First-principles data

A neutral Se vacancy in VSeO4 (space group P21/c) (48-atom cell) was studied in DFT (r2SCAN), where its mean outward displacement of first-shell atoms from the defect site equals 0.128 Å and its maximum host-atom displacement Δr_max equals 0.320 Å.
Within DFT (PBEsol), a neutral vacancy on the silicon sublattice (site 5 of 9) in ordered Ge0.1Si0.9 (space group P1) (30 atoms/cell) is found to have a mean outward displacement of first-shell atoms from the defect site of -0.286 Å and a maximum host-atom displacement Δr_max of 0.538 Å.
A neutral vacancy on the oxygen sublattice (site 3 of 3) in CO6Si2 (space group C2) (36 atoms/cell) was studied in DFT (PBEsol), where its mean outward displacement of first-shell atoms from the defect site equals -0.251 Å and its maximum host-atom displacement Δr_max equals 0.358 Å.
A neutral In vacancy (site 3 of 4) in In4GaAlN6 (space group P3m1) (36-atom cell) was studied in DFT-LDA, where its mean outward displacement of first-shell atoms from the defect site equals 0.111 Å and its maximum host-atom displacement Δr_max equals 0.184 Å.
Within DFT (PBEsol), a neutral C vacancy (site 1 of 5) in SnSi4C5 (space group Cm) (30-atom cell) is found to have a mean outward displacement of first-shell atoms from the defect site of 0.000 Å and a maximum host-atom displacement Δr_max of 0.115 Å.
A neutral vacancy on the magnesium sublattice (site 2 of 3) in CdMg3O6Zn2 (space group P3m1) (36 atoms/cell) was studied in DFT (r2SCAN), where its mean outward displacement of first-shell atoms from the defect site equals 0.256 Å and its maximum host-atom displacement Δr_max equals 0.356 Å.
A neutral Cd-on-Mg antisite in MgCd3Zn2O6 (space group P3m1) (48-atom cell) was studied in DFT (r2SCAN), where its mean outward displacement of first-shell atoms from the defect site equals 0.177 Å and its maximum host-atom displacement Δr_max equals 0.198 Å.
A neutral vacancy on the phosphorus sublattice in NaPZn (space group P4/nmm) (24 atoms/cell) was studied in DFT (PBEsol), where its mean outward displacement of first-shell atoms from the defect site equals -0.108 Å and its maximum host-atom displacement Δr_max equals 0.113 Å.
Within PBE+D3(BJ), a neutral vacancy on the sulfur sublattice (next to 3 Mo) in MoS4Ta (space group P-6m2) (24 atoms/cell) is found to have a mean outward displacement of first-shell atoms from the defect site of -0.018 Å and a maximum host-atom displacement Δr_max of 0.058 Å.
Within DFT (PBE), a neutral vacancy on the oxygen sublattice in sinoite (disilicon dinitride oxide) (30 atoms/cell) is found to have a mean outward displacement of first-shell atoms from the defect site of -0.240 Å and a maximum host-atom displacement Δr_max of 0.253 Å.
Within DFT (r2SCAN), a neutral vacancy on the boron sublattice in B2Ru3Y (space group P6/mmm) (36 atoms/cell) is found to have a mean outward displacement of first-shell atoms from the defect site of 0.032 Å and a maximum host-atom displacement Δr_max of 0.136 Å.
Within DFT (PBEsol), neutral phosphorus on the manganese site in FeMnP2 (space group Pmn2_1) (32 atoms/cell) is found to have a mean outward displacement of first-shell atoms from the defect site of 0.104 Å and a maximum host-atom displacement Δr_max of 0.215 Å.
A neutral Al-on-Ga antisite (site 3 of 4) in Ga2AlN3 (space group P3m1) (36-atom cell) was studied in DFT (PBE), where its mean outward displacement of first-shell atoms from the defect site equals -0.054 Å and its maximum host-atom displacement Δr_max equals 0.061 Å.
Within DFT (PBEsol), neutral zinc on the magnesium site (site 2 of 3) in ordered Mg0.75Zn0.25O (space group Pm) (32 atoms/cell) is found to have a mean outward displacement of first-shell atoms from the defect site of 0.011 Å and a maximum host-atom displacement Δr_max of 0.033 Å.
Neutral silver on the tin site in Ag2NiSn (space group P4/nmm) (32 atoms/cell) was studied in DFT (PBEsol), where its mean outward displacement of first-shell atoms from the defect site equals -0.011 Å and its maximum host-atom displacement Δr_max equals 0.050 Å.
A neutral vacancy on the tellurium sublattice in cubic zinc telluride (32 atoms/cell) was studied in DFT (PBE), where its mean outward displacement of first-shell atoms from the defect site equals -0.087 Å and its maximum host-atom displacement Δr_max equals 1.233 Å.
A neutral vacancy on the oxygen sublattice (4-fold site) in LuNbO4 (lutetium niobate) (space group P2/c) (24 atoms/cell) was studied in DFT (r2SCAN) (remark: doubtful: the result may have an error that comes from the set-up or the analysis), where its mean outward displacement of first-shell atoms from the defect site equals -0.036 Å.
Within rev-vdW-DF2, a neutral vacancy on the rhenium sublattice in ReNCl4 (rhenium nitride tetrachloride) (space group I4) (24 atoms/cell) is found to have a mean outward displacement of first-shell atoms from the defect site of -0.996 Å and a maximum host-atom displacement Δr_max of 1.370 Å.
Within DFT (PBE), neutral selenium on the sulfur site in HgSSeZn (space group R3m) (28 atoms/cell) is found to have a mean outward displacement of first-shell atoms from the defect site of 0.087 Å and a maximum host-atom displacement Δr_max of 0.108 Å.
Within rev-vdW-DF2, a neutral vacancy on the tellurium sublattice in MoS3TeW (space group P3m1) (24 atoms/cell) is found to have a mean outward displacement of first-shell atoms from the defect site of -0.069 Å and a maximum host-atom displacement Δr_max of 0.091 Å.
Within DFT (PBEsol), a neutral vacancy on the zirconium sublattice in Co2Zr (space group Fd-3m) (24 atoms/cell) is found to have a mean outward displacement of first-shell atoms from the defect site of -0.057 Å and a maximum host-atom displacement Δr_max of 0.440 Å.
A neutral Te-on-S antisite in Hg2ZnSTe2 (space group Imm2) (30-atom cell) was studied in DFT (PBEsol), where its mean outward displacement of first-shell atoms from the defect site equals 0.229 Å and its maximum host-atom displacement Δr_max equals 0.308 Å.
Within DFT (r2SCAN), a neutral vacancy on the silicon sublattice in ordered Sn0.5Si0.5O2 (space group P-42_1m) (24 atoms/cell) is found to have a mean outward displacement of first-shell atoms from the defect site of 0.123 Å and a maximum host-atom displacement Δr_max of 0.180 Å.
Within PBE+D3(BJ), a neutral vacancy on the chlorine sublattice in ClNZn2 (space group P3m1) (+2% biaxial epitaxial strain on (0001) (ordered-phase indexing), 36-atom simulation cell) is found to have a mean outward displacement of first-shell atoms from the defect site of -0.418 Å and a maximum host-atom displacement Δr_max of 0.523 Å.
Within DFT (PBE), a neutral vacancy on the nitrogen sublattice (next to 4 Hf and 2 Zr) in CHf3N3Zr (space group I4mm) (32 atoms/cell) is found to have a mean outward displacement of first-shell atoms from the defect site of 0.059 Å and a maximum host-atom displacement Δr_max of 0.077 Å.
Within PBE+D3(BJ), a neutral vacancy on the selenium sublattice in sudovikovite (platinum diselenide) (biaxially strained by +1.6% in the (0001) plane, cell of 27 atoms) is found to have a mean outward displacement of first-shell atoms from the defect site of 0.036 Å and a maximum host-atom displacement Δr_max of 0.125 Å.
A neutral Pb vacancy in PbPd2As2 (space group P4/nmm) (30-atom cell) was studied in DFT (PBE), where its mean outward displacement of first-shell atoms from the defect site equals -0.021 Å and its maximum host-atom displacement Δr_max equals 0.096 Å.
A neutral Ge vacancy in GeSi3C3Sn (space group P3m1) (32-atom cell) was studied in DFT (PBEsol), where its mean outward displacement of first-shell atoms from the defect site equals -0.375 Å and its maximum host-atom displacement Δr_max equals 0.477 Å.
Within DFT (r2SCAN), a neutral vacancy on the niobium sublattice in C2NbTi3 (space group Imm2) (24 atoms/cell) is found to have a mean outward displacement of first-shell atoms from the defect site of 0.042 Å and a maximum host-atom displacement Δr_max of 0.098 Å.
A neutral vacancy on the iron sublattice in B2 CoFe (32 atoms/cell) was studied in DFT (PBEsol), where its mean outward displacement of first-shell atoms from the defect site equals -0.020 Å and its maximum host-atom displacement Δr_max equals 0.023 Å.
Within rev-vdW-DF2, neutral molybdenum on the selenium site (next to 3 V) in MoS2Se2V (space group P3m1) (24 atoms/cell) is found to have a mean outward displacement of first-shell atoms from the defect site of 0.115 Å and a maximum host-atom displacement Δr_max of 0.396 Å.
Within DFT (r2SCAN), a neutral vacancy on the indium sublattice in Au2Ga2In (space group P6_3/mmc) (30 atoms/cell) is found to have a mean outward displacement of first-shell atoms from the defect site of -0.015 Å and a maximum host-atom displacement Δr_max of 0.084 Å.